reaction IrCl3* + Al* → IrCl2* + AlCl* on the Ir(111) surface by rev-vdW-DF2 (remark: this method missed its lab check; a lower minimum lies just before the saddle; the top lies below the separated reactants or products) → ΔE‡ from the separately adsorbed reactants -0.39 eV
NH3 adsorbed on hydroxylated wurtzite ZnO(0001), with 5.6 bridging OH per nm², coverage 0.92 per nm², intact by r2SCAN+rVV10 (remark: the slab has an unscreened polarization field; a bond of the surface opens) → distortion energy of the surface on adsorption 1.03 eV, distortion energy of the adsorbate, E_dist,ads 0.04 eV, adsorbate-slab interaction energy, excluding deformation energies -2.15 eV, non-local van der Waals contribution to the adsorption energy -0.10 eV, ΔZPVE upon adsorption 0.13 eV, maximum adsorbate vibrational wavenumber (harmonic approximation) 3558 cm-1
4H-silicon carbide, Ag_Si defect, 4H polytype, 1×10²⁰ cm⁻³ neutral defects on hexagonal Si sites, 3 unpaired electrons each by PBEsol (partly with r2SCAN force constants) + T-matrix and Boltzmann transport (remark: the same calculation in r2SCAN missed its lab check; leaves out scattering by the defect's spin or reorientation; from a small supercell, whose images affect the defect strongly) → mean defect-induced phonon scattering rate at 2 THz 1.8 ns⁻¹, mean defect-induced phonon scattering rate at 3 THz 51 ns⁻¹, mean defect-induced phonon scattering rate at 4 THz 450 ns⁻¹, mean defect-induced phonon scattering rate at 6 THz 52 ns⁻¹, mean defect-induced phonon scattering rate at 8 THz 84 ns⁻¹, mean defect-induced phonon scattering rate at 12 THz 100 ns⁻¹
silyl-transfer reaction Co(CH2CHCH2)(CO)3 + SiH4 → Co(SiH3)(CO)3 + CH3CHCH2 in the gas phase by PW6B95-D3(BJ)//ωB97X-D3(BJ) (remark: not checked against measurements) → enthalpy of reaction at 298 K 24.0 kJ mol⁻¹